First-principles data

LaTiGa4 in P6/mmm
functional: r²SCAN
density of states N(E) averaged over approximately EF ± 0.2 eV: 0.518 states/eV per atom

RuIrGeSi in Pmn21
functional: AM05
density of states N(E) averaged over approximately EF ± 0.2 eV: 0.321 states/eV per atom

indium(II) telluride in Fm-3m, at 1 GPa
functional: PBE+D3(BJ)
density of states N(E) averaged over approximately EF ± 0.2 eV: 0.449 states/eV per atom

fluorite-type CoSi2 in Fm-3m, +3% uniaxial strain along [110]
functional: r²SCAN
density of states N(E) averaged over approximately EF ± 0.2 eV: 0.319 states/eV per atom
average Fermi velocity: 7.798 10⁵ m/s